Computed values

famatinite Cu3SbS4 (space group I-42m) (+1.5% biaxial strain in the (100) plane) was studied in TPSS, where its mean density of states in a window of roughly ±0.2 eV centred on EF equals 0.184 states/eV per atom. Within DFT-LDA, KPdIn (space group F-43m) (at 3 GPa) is found to have a mean density of states in a window of roughly ±0.2 eV centred on EF of 0.505 states/eV per atom. Within WC, a two-dimensional structure of Se₂Ta is found to have a mean density of states in a window of roughly ±0.2 eV centred on EF of 0.813 states/eV per atom. Within DFT (PBE), PbTiNAs (space group P3m1) is found to have a mean density of states in a window of roughly ±0.2 eV centred on EF of 0.456 states/eV per atom and a Fermi velocity averaged over the Fermi surface of 6.860 10⁵ m/s. Ir (under an applied pressure of 15 GPa) was studied in r2SCAN meta-GGA, where its mean density of states in a window of roughly ±0.2 eV centred on EF equals 0.849 states/eV per atom, its Fermi velocity averaged over the Fermi surface equals 8.392 10⁵ m/s and its temperature of fusion (T_fus) equals 3001 K. As measured, Ir (Fm-3m) at ambient pressure has a melting point of 2720 K (IPTS-68 scale). Within DFT (PBEsol), CoCu₃Fe₂Pt₂ (space group Pmm2) is found to have a mean density of states in a window of roughly ±0.2 eV centred on EF of 0.679 states/eV per atom, a spin polarization near EF of -62.20 % and a maximum local spin moment of 2.975 Bohr magnetons. Within DFT (PBEsol), CoGePd₅Si₂ (space group Amm2) (under uniaxial strain of -1% in the [100] direction) is found to have a mean density of states in a window of roughly ±0.2 eV centred on EF of 0.453 states/eV per atom, a strain-induced change in total energy of 0.320 meV per atom and a uniaxial stress (tension positive) of -0.626 GPa. W2N (space group I41/amd) (on the lattice of Ti2N) was studied in DFT (PBE), where its mean density of states in a window of roughly ±0.2 eV centred on EF equals 0.677 states/eV per atom. Within DFT (PBE), HfNiSi₄Ti₂ (space group Pm) (under uniaxial strain of -1% in the [001] direction) is found to have a mean density of states in a window of roughly ±0.2 eV centred on EF of 0.492 states/eV per atom. Within DFT (PBEsol), CoNi₃Si₄ (space group Pm) (under uniaxial strain of +2% in the [010] direction) is found to have a mean density of states in a window of roughly ±0.2 eV centred on EF of 0.282 states/eV per atom. Within DFT (PBEsol), BiCsO₃ (space group Pm3̄m) (remark: doubtful) is found to have a mean density of states in a window of roughly ±0.2 eV centred on EF of 0.606 states/eV per atom. Zr2Tl3Al3 (space group P-4m2) was studied in DFT (PBE), where its mean density of states in a window of roughly ±0.2 eV centred on EF equals 0.513 states/eV per atom. Cu was studied in rSCAN, where its mean density of states in a window of roughly ±0.2 eV centred on EF equals 0.283 states/eV per atom and its Fermi velocity averaged over the Fermi surface equals 11.55 10⁵ m/s. Within DFT-LDA, NiAs-type AlP (space group P6₃/mmc) ((0001) plane strained biaxially by +1%, remaining dimensions unchanged) is found to have a mean density of states in a window of roughly ±0.2 eV centred on EF of 0.160 states/eV per atom, a Fermi velocity averaged over the Fermi surface of 6.185 10⁵ m/s, a strain-induced change in total energy of 2.590 meV per atom and an avg. in-plane stress (+ = tension) of 2.532 GPa. CGe₂Si₂Sn (space group Cm) was studied in r2SCAN meta-GGA, where its mean density of states in a window of roughly ±0.2 eV centred on EF equals 0.119 states/eV per atom. Hf₂S₂SeTe (space group P3m1) was studied in PBE+D3(BJ), where its mean density of states in a window of roughly ±0.2 eV centred on EF equals 0.233 states/eV per atom. Within DFT (PBEsol), INNa₂ (space group P6̄m2) is found to have a mean density of states in a window of roughly ±0.2 eV centred on EF of 0.300 states/eV per atom. Mo was studied in DFT (PBEsol), where its mean density of states in a window of roughly ±0.2 eV centred on EF equals 0.622 states/eV per atom, its Fermi velocity averaged over the Fermi surface equals 7.971 10⁵ m/s, its Voigt–Reuss–Hill shear modulus equals 124.7 GPa, its Young's modulus E in the Hill approximation equals 326.0 GPa, its C11 equals 493.5 GPa and its C12 equals 175.0 GPa. Experiment gives it a shear modulus of 122 GPa (bcc), a Young's modulus of 317 GPa (polycrystal, as-rolled), a C11 of 463.7 GPa (single crystal, 273 K) and a C12 of 176 GPa (bcc, single crystal, 298 K). A two-dimensional structure of LuNbSe₄ was studied in PW91, where its mean density of states in a window of roughly ±0.2 eV centred on EF equals 0.158 states/eV per atom. Within rVV10, CoFe₂Mn (space group Cmmm) (+3% (100) biaxial strain) is found to have a mean density of states in a window of roughly ±0.2 eV centred on EF of 1.272 states/eV per atom, a Fermi velocity averaged over the Fermi surface of 2.588 10⁵ m/s, a spin polarization near EF of 7.04 % and a maximum local spin moment of 2.239 Bohr magnetons. Within PBE+rVV10L, GaInSe₂Te (space group R3m) (under an applied pressure of 3 GPa) is found to have a mean density of states in a window of roughly ±0.2 eV centred on EF of 0.260 states/eV per atom. Within DFT (PBE), BePb₂SrTi (space group P4/nmm) (+1.5% (001) biaxial strain) (remark: doubtful) is found to have a mean density of states in a window of roughly ±0.2 eV centred on EF of 0.691 states/eV per atom, a maximum local spin moment of 1.043 Bohr magnetons and an avg. in-plane stress (+ = tension) of 0.787 GPa. Within DFT (PBEsol), FeCoPdAu (space group Pmmm) is found to have a mean density of states in a window of roughly ±0.2 eV centred on EF of 0.864 states/eV per atom, a Fermi velocity averaged over the Fermi surface of 3.143 10⁵ m/s, a spin polarization near EF of -68.24 % and a maximum local spin moment of 3.010 Bohr magnetons. Within DFT (PBEsol), NbO₃Sr (space group P4/mbm) (+1.6% uniaxial deformation along [001], cell otherwise fixed) is found to have a mean density of states in a window of roughly ±0.2 eV centred on EF of 0.253 states/eV per atom. Within DFT (PBEsol), Fe₃Ni₂ (space group C2/m) (under uniaxial strain of -2.25% in the [001] direction) is found to have a mean density of states in a window of roughly ±0.2 eV centred on EF of 1.126 states/eV per atom, a spin polarization near EF of -38.57 %, a maximum local spin moment of 2.460 Bohr magnetons and a uniaxial stress (tension positive) of -8.424 GPa. In the lab, unstrained Fe0.6Ni0.4 (alloy, Fm-3m) shows an ordered moment of 2.44 μB (polycrystal, for Fe, 298 K, disordered, neutron scattering). Within rSCAN, YVCoAu (space group Amm2) (at 10 GPa) is found to have a mean density of states in a window of roughly ±0.2 eV centred on EF of 0.613 states/eV per atom and a Fermi velocity averaged over the Fermi surface of 2.460 10⁵ m/s. Within WC, AgW₃ (space group P2/m) (under an applied pressure of 5 GPa) is found to have a mean density of states in a window of roughly ±0.2 eV centred on EF of 0.647 states/eV per atom. moncheite (PtTe₂) was studied in r2SCAN meta-GGA, where its mean density of states in a window of roughly ±0.2 eV centred on EF equals 0.394 states/eV per atom and its Fermi velocity averaged over the Fermi surface equals 5.945 10⁵ m/s. A sheet of Ta2SiS2 was studied in MS2, where its mean density of states in a window of roughly ±0.2 eV centred on EF equals 0.329 states/eV per atom. Within rev-vdW-DF2, MoTaSe4 (space group P-6m2) is found to have a mean density of states in a window of roughly ±0.2 eV centred on EF of 0.446 states/eV per atom. A two-dimensional structure of MnTe was studied in DFT (PBE), where its mean density of states in a window of roughly ±0.2 eV centred on EF equals 0.644 states/eV per atom, its spin polarization near EF equals 50.74 % and its maximum local spin moment equals 1.667 Bohr magnetons. Within PBE+rVV10L, Ge₄Hf₂NbTa (space group Pmmm) (constrained to the TaHf₂NbSi₄ lattice) is found to have a mean density of states in a window of roughly ±0.2 eV centred on EF of 0.421 states/eV per atom.